Simulation summary

Formula	Case	Functional	Remark	Result
gaseous Rh(dmae)2	name: bis(2-dimethylaminoethoxo)rhodium	binary-encounter-Bethe (BEB) theory on Hartree-Fock orbitals with an ωB97M-V threshold	not checked against measurements; Hartree-Fock's electronic state may differ from DFT's	peak total electron-impact ionization cross section 33.3 Å²; electron energy at the peak of the ionization cross section 82 eV
gaseous 2-C4F6	name: hexafluoro-2-butyne	binary-encounter-Bethe (BEB) theory on Hartree-Fock orbitals with an ωB97M-V threshold	-	peak total electron-impact ionization cross section 10.9 Å²
gaseous PtI	name: platinum monoiodide	binary-encounter-Bethe (BEB) theory on Hartree-Fock orbitals with an ωB97M-V threshold	not checked against measurements; its ionization threshold is unsure; Hartree-Fock's electronic state may differ from DFT's	peak total electron-impact ionization cross section 12.2 Å²; electron energy at the peak of the ionization cross section 59 eV
gaseous SnH(SiH3)	name: hydrido(silyl)tin	binary-encounter-Bethe (BEB) theory on Hartree-Fock orbitals with an ωB97M-V threshold	not checked against measurements	peak total electron-impact ionization cross section 9.97 Å²; electron energy at the peak of the ionization cross section 51 eV
gaseous Al(vinyl)Cl	name: chloro(vinyl)aluminium	binary-encounter-Bethe (BEB) theory on Hartree-Fock orbitals with an ωB97M-V threshold	not checked against measurements	peak total electron-impact ionization cross section 11.3 Å²; electron energy at the peak of the ionization cross section 64 eV
gaseous AlCl3(NHMe2)	name: trichloro(dimethylamine)aluminium	binary-encounter-Bethe (BEB) theory on Hartree-Fock orbitals with an ωB97M-V threshold	not checked against measurements	peak total electron-impact ionization cross section 19.0 Å²; electron energy at the peak of the ionization cross section 72 eV
gaseous PH2	name: phosphorus dihydride	binary-encounter-Bethe (BEB) theory on Hartree-Fock orbitals with an ωB97M-V threshold	not checked against measurements	peak total electron-impact ionization cross section 4.66 Å²; electron energy at the peak of the ionization cross section 58 eV
gaseous LuOF	name: fluorooxolutetium	binary-encounter-Bethe (BEB) theory on Hartree-Fock orbitals with an ωB97M-V threshold	not checked against measurements; Hartree-Fock's electronic state may differ from DFT's	peak total electron-impact ionization cross section 7.56 Å²; electron energy at the peak of the ionization cross section 96 eV